hafnium scandium phosphide (Hf₃ScP₄) (P3m1) by TM → calculated energy gap 0.0 eV
TaHfRu6 (P4/mmm) by DFT (r2SCAN) → cell volume per atom 15 A^3/atom
Mg-Sc-Sn compound Mg₂ScSn (P4/mmm) by hybrid DFT (HSE06) → electronic density of states near the Fermi level (within about 0.2 eV) 0.292 states/eV per atom, average band velocity magnitude at E_F 8.075 10⁵ m/s, arithmetic mean of the Voigt and Reuss shear moduli 46.21 GPa, isotropic Young's modulus in the Voigt–Reuss–Hill (VRH) scheme 110.5 GPa, elastic stiffness constant C11 114.7 GPa, elastic stiffness constant C12 49.00 GPa
MoNb3C2N2 (P4/mmm) by r²SCAN-L → electronic density of states near the Fermi level (within about 0.2 eV) 0.461 states/eV per atom